DFT results

crystal; space group; theory; result
BaSrTe2; R-3m, rhombohedral; r2SCAN meta-GGA; "theoretical density 4.882 g/cc; mean nearest-neighbour distance 3.415 Å; length of lattice vector a 4.868 Å; unit cell dimension c 23.87 Å; smallest separation between any strontium atom and another atom 3.386 Å"
Co2PtNiAl2; P4mm, tetragonal; r2SCAN meta-GGA; total magnetic moment per atom 0.3 Bohr magnetons per atom